Crystal; Symmetry; Theory; E_hull [meV per atom]; Cohesive energy [eV/atom]; Density ρ [g cm⁻³]; ΔE_f with SOC [eV/atom]
Gd2O2Te; I4/mmm; r2SCAN meta-GGA; 0.0; 6.39; 7.95; -3.185